First-principles data

- Mn₃Sb, slab model of the (111) surface, ~9 Å thick, outermost Mn replaced by Ni: HSE06 (remark: doubtful) work function Φ 4.48 eV
- Al₅Ti₂ (space group I4/mmm), neutral aluminum self-interstitial (Alᵢ), calculated in a cell of 35 atoms: OFR2 density of states N(E) averaged over approximately EF ± 0.4 eV 0.637 states/eV per atom
- Pt2Pd3Zn2, (100) film, about 13 Å thick (on the ordered crystal's own axes), with Cu for the outermost Pd: vdW-DF-cx density of states N(E) averaged over approximately EF ± 0.2 eV 0.531 states/eV per atom
- AlRu₂LaO₆(110) surface (space group Pmn2₁), thickness t = 8.9 Å: HSE06 electron affinity (EA) 3.70 eV
- Hf₂CN (space group R3m), neutral vacancy on the hafnium sublattice (VHf) (next to 3 C and 1 N), 28-atom cell, chemical potentials of the pure elements: optB88-vdW (remark: doubtful: it includes the strain energy of another functional's geometry) E_f 5.51 eV
- SnGaBaH(11-20) surface (space group P3m1), thickness t = 9.0 Å: HISS+SOC theoretical direct band gap 0.918 eV
- TaNb2WS8 (space group P-6m2): optB88-vdW density of states N(E) averaged over approximately EF ± 0.4 eV 0.530 states/eV per atom
- AlMn (space group P4/mmm), manganese-site nickel (NiMn), 12.5% Ni-doped: PBEsol unit-cell edge length a 2.757 angstrom, lattice parameter c 3.303 angstrom, average nearest-neighbor distance at the 12-coordinate dopant site 2.623 angstrom, relative change in volume per atom -1.682 %
- Ti2CoGa (space group P4/mmm), (110) surface, 5.9 Å film: PBEsol work function Φ 4.17 eV
- HfSn₂F₈, tin-site gallium (GaSn) in a sheet, 1/8 substitution: HISS (remark: doubtful) electron affinity (EA) 2.88 eV
- ordered Ga₀.₅Al₀.₅P(11-20) surface (space group R-3m), thickness t = 5.8 Å: HISS+SOC electron affinity (EA) 4.68 eV
- AlCoCl₆, cobalt-site germanium (GeCo) in a sheet, 1/4 substitution: r2SCAN+rVV10 (remark: doubtful: the cells may be in different spin or electronic states, so their differences needn't come from the stated change) substitutional energy 0.68 eV
- Zn2SiF8 (space group C2/m), (001) surface, 8.5 Å film: PET-MAD-S 1.6 (machine-learned potential) surface energy σ 0.24 J m-2
- Pd8Zn2Se (space group P4/mmm), P substituting for Se, 1 in 4: HSE06 substitutional energy -1.08 eV
- MnLiCsTe₂ (space group I-4m2), manganese-site gallium (GaMn), 1/5 substitution: HSE06 (remark: not the ground state) theoretical largest eigenvalue gap in the neighborhood of the Fermi level 1.028 eV, theoretical HOMO-LUMO energy gap ΔEHL 0.712 eV, total spin moment ms of the cell 19 Bohr magnetons, maximum atom-resolved spin moment 4.611 Bohr magnetons
- ordered Zr₀.₅Ti₀.₅Se₂ (space group C2/m), 2D form, 2 ML: HSE06+D3(BJ) (remark: doubtful: this k-mesh is coarse for a metal) electron affinity (EA) 5.25 eV